Ru3Al (space group Fm-3m, #225) was studied in PBEsol+SOC, where its net magnetization equals 0.33 μ_B/atom.